Calculated properties

Compound	Method	Thermal ionization energy of the first trapped electron [eV]	Lattice relaxation energy for the first electron [eV]	BE [eV]
three-coordinated O vacancy next to Zr and Al dopants in the polar phase of HfO₂ (Δμ(O) = −2 eV)	r2SCAN (Freysoldt)	1.71	1.04	1.22